Task: estimate the PBEsol ΔSCF on r²SCAN+rVV10 geometries result for a surface Mg atom (bonded to 3 F and 2 O, and to O of the adsorbate; 0.6 Å below the adsorbate-free surface's top heavy atom; one of 3 alike) beside adsorbed atomic O on fluorinated MgO(111), with 13.1 bridging F per nm² (coverage 1.09 per nm²) (remark: its lab check passed, but had no case like this; a bond of the surface opens).
Answer: core-level Mg 2p3/2 binding-energy shift (relative to the substrate's own line) 1.01 eV